tetragonal FeCo3 [P4/mmm] ((001) in-plane biaxial strain of +2%) was studied in DFT-r2SCAN, where its net magnetic moment μ equals 2.03 Bohr magnetons per atom. Within DFT-PBE, Fe9Pt2Co [P4/mmm] is found to have a net magnetic moment μ of 2.25 Bohr magnetons per atom. Within RPBE, hexagonal TiTa8AlC6 [P-6m2] (uniaxial [11-20] strain of -3%) (remark: doubtful: the cells may differ in a second way, such as a distortion that only some of them made, so their differences needn't come from the stated change) is found to have a net magnetic moment μ of 0.04 Bohr magnetons per atom. Within LAK, CaCl2-type VO2 [Pnnm] is found to have a net magnetic moment μ of 0.33 Bohr magnetons per atom. BaMnSb2 [I4/mmm] (+1.5% uniaxial strain along [110]) was studied in DFT-PBEsol, where its net magnetic moment μ equals 0.00 Bohr magnetons per atom. Within DFT (LDA), cubic MnCrGa2 [Fm-3m] is found to have a net magnetic moment μ of 1.04 Bohr magnetons per atom. Within r2SCAN+rVV10, a sheet of W2ReS5Se is found to have a net magnetic moment μ of 0.10 Bohr magnetons per atom. Within rSCAN, CsCl-type CoSi [Pm-3m] is found to have a net magnetic moment μ of 0.45 Bohr magnetons per atom. monoclinic Mn3Ni2VO8 [C2/m] was studied in DFT-r2SCAN, where its net magnetic moment μ equals 0.00 Bohr magnetons per atom. tetragonal Sr2FeTaO6 [P4/mmm] (+1.6% strain along [100], no Poisson relaxation) was studied in DFT-PBEsol, where its net magnetic moment μ equals 0.36 Bohr magnetons per atom. tetragonal LiPbTiH6 [P4/nmm] was studied in vdW-DF-cx, where its net magnetic moment μ equals 0.10 Bohr magnetons per atom. CsKCrF6 [F-43m] (on the lattice of CsKMoF6) was studied in DFT-PBE, where its net magnetic moment μ equals 0.22 Bohr magnetons per atom. tetragonal CaMnBi2 [P4/nmm] was studied in PW91 (remark: not the ground state), where its net magnetic moment μ equals 1.04 Bohr magnetons per atom. Within optB88-vdW, hexagonal AsVSe4 [P-6m2] is found to have a net magnetic moment μ of 0.16 Bohr magnetons per atom. B1 GdN (biaxially strained by -4.5% in the (001) plane, cell otherwise fixed) was studied in DFT-PBEsol, where its net magnetic moment μ equals 3.49 Bohr magnetons per atom. In experiments on unstrained GdN (Fm-3m), the saturation moment per atom is 3.3 μB (0 K). monoclinic LiCrS2 [C2/m] was studied in DFT-r2SCAN, where its net magnetic moment μ equals 0.00 Bohr magnetons per atom.